With ωB97X-D3(BJ), we obtain for the initial complex formed between BBr2OH and H2O in the gas phase before protolytic cleavage to BBr(OH)2 and HBr (singlet spin state) an entropy at 298 K and 1 bar relative to the separated reactants of -119.5 J/(mol K) and a total Hirshfeld charge on the first reactant's atoms of -0.11 e.
Calculations on the pre-reaction complex of the gas-phase ligand exchange SiHI2CH3 + Al(CH3)3 → SiI2(CH3)2 + AlH(CH3)2 (singlet spin state) with ωB97X-D3(BJ) yield an entropy at 298 K and 1 bar relative to the separated reactants of -167.2 J/(mol K), a I-Al distance (additional bond between the two reactants) of 2.90 Å, a I-Al Mayer bond order (additional bond between the two reactants) of 0.27 and a total Hirshfeld charge on the first reactant's atoms of 0.23 e.
With ωB97X-D3(BJ), we obtain for the initial complex formed between WO2(CH3O)Cl and CH3OH in the gas phase before protolytic cleavage to WO2(CH3O)2 and HCl (singlet spin state) an entropy at 298 K and 1 bar relative to the separated reactants of -174.7 J/(mol K) and a total Hirshfeld charge on the first reactant's atoms of -0.24 e.
With ωB97X-D3(BJ), we obtain for the post-reaction complex of the ligand exchange GaF3 + GeH4 → GaHF2 + GeH3F in the gas phase (singlet spin state) an entropy at 298 K and 1 bar relative to the separated reactants of -120.8 J/(mol K) and a total Hirshfeld charge on the first reactant's atoms of -0.27 e.
Calculations on the initial complex formed between Sn(CH3)3(OH) and H2O in the gas phase before protolytic cleavage to Sn(CH3)2(OH)2 and CH4 (singlet spin state) with ωB97X-D3(BJ) yield an entropy at 298 K and 1 bar relative to the separated reactants of -127.9 J/(mol K) and a total Hirshfeld charge on the first reactant's atoms of 0.05 e.
Calculations on the precomplex for the vapor-phase addition of Si(OCH3)3(CH2CH2CH3) to cyclic NHSiH2NHSiH2 forming Si(OCH3)2(CH2CH2CH3)(NHSiH2NHSiH2OCH3) (singlet; second reactant: a molecular model of a silazane ring of two Si; surface modeled: silicon nitride) with ωB97X-D3(BJ) (remark: a structure keeps a stray imaginary mode) yield an entropy at 298 K and 1 bar relative to the separated reactants of -155.6 J/(mol K).
Calculations on the pre-reactive complex for gas-phase ligand exchange between RuF5 and SiH3N(CH3)2 to give Ru(N(CH3)2)F4 and SiH3F (spin quartet) with ωB97X-D3(BJ) yield an entropy at 298 K and 1 bar relative to the separated reactants of -201.9 J/(mol K), a total Hirshfeld charge on the first reactant's atoms of -0.27 e and a net spin population on the first reactant's atoms of 2.99.
Calculations on the reactant complex of the gas-phase ligand exchange RhCl3 + Al(N(CH3)2)3 → Rh(N(CH3)2)Cl2 + Al(N(CH3)2)2Cl (singlet spin state) with ωB97X-D3(BJ) (remark: a ground state's spin is unsure) yield an entropy at 298 K and 1 bar relative to the separated reactants of -233.1 J/(mol K).
With ωB97X-D3(BJ), we obtain for the reactant complex of the gas-phase abstraction Al(CH3)3 + Br → Al(CH2)(CH3)2 + HBr (doublet) an entropy at 298 K and 1 bar relative to the separated reactants of -99.3 J/(mol K), a Al-Br distance (additional bond between the two reactants) of 2.29 Å, a Al-Br Mayer bond order (additional bond between the two reactants) of 1.06, a total Hirshfeld charge on the first reactant's atoms of 0.25 e and a net spin population on the first reactant's atoms of 0.96.
With ωB97X-D3(BJ), we obtain for the product complex of the gas-phase ligand exchange ReCl5 + SiH3N(CH3)2 → Re(N(CH3)2)Cl4 + SiH3Cl (triplet) an entropy at 298 K and 1 bar relative to the separated reactants of -148.5 J/(mol K), a total Hirshfeld charge on the first reactant's atoms of -0.29 e and a net spin population on the first reactant's atoms of 2.02.
With ωB97X-D3(BJ), we obtain for the reactant complex of the gas-phase oxidative addition RhCl(CO) + H2S → RhH(SH)Cl(CO) (triplet) an entropy at 298 K and 1 bar relative to the separated reactants of -112.1 J/(mol K), a total Hirshfeld charge on the first reactant's atoms of -0.19 e and a net spin population on the first reactant's atoms of 1.88.
With ωB97X-D3(BJ), we obtain for the reactant complex of the gas-phase abstraction RhCl(CO)2 + GeH3 → Rh(CO)2 + GeH3Cl (doublet) an entropy at 298 K and 1 bar relative to the separated reactants of -142.1 J/(mol K), a Rh-Ge distance (additional bond between the two reactants) of 2.40 Å, a Rh-Ge Mayer bond order (additional bond between the two reactants) of 0.86, a total Hirshfeld charge on the first reactant's atoms of -0.02 e and a net spin population on the first reactant's atoms of 0.93.